Computed values

| Compound | Symmetry | System | Theory | Result |
|---|---|---|---|---|
| FeCrB2 | #38 | - | optB88-vdW | D(E) averaged from about 0.2 eV below to about 0.2 eV above E_F 0.646 states/eV per atom; average band velocity magnitude at E_F 2.637 10⁵ m/s; DOS spin polarization near E_F -5.29 %; maximum local spin moment 1.584 μ_B |
| YSc4AlN6 | P-3m1 | - | DFT (PBEsol) | bulk modulus B 208 GPa |
| TaZrB4 | #71 | - | PET-MAD-S 1.6 (machine-learned potential) | V/N 9.6 A^3/atom |
| NiCo3Rh2 | #12 | - | HSE06 hybrid DFT | D(E) averaged from about 0.2 eV below to about 0.2 eV above E_F 0.318 states/eV per atom; DOS spin polarization near E_F -19.85 %; maximum local spin moment 2.308 μ_B |
| ordered ScTe0.5Se0.5 | #187 | - | PET-OMAD-S (machine-learned potential) | bulk modulus B 76 GPa |
| TiZr2HfO8 | #111 | - | evGW@r²SCAN | theoretical E_gap 6.19 eV |
| BiCa2ScO6 | #146 | - | r²SCAN+D3(BJ)-ATM | minimum optical phonon frequency ω_min at the Γ point (imaginary modes negative) 170.1 cm^-1; average ε_∞ 4.385; directionally averaged long-wavelength refractive index 2.094; n_e − n_o -0.029 |
| Ga2SiSe | #122 | (100) biaxial strain, ε = +1% | r2SCAN meta-GGA | theoretical E_gap 1.30 eV |